r²SCAN gives Be1 F3 Na1 (#15) a Be–F nearest-neighbor distance of 1.50 angstrom and a Na–F nearest-neighbor distance of 2.21 angstrom.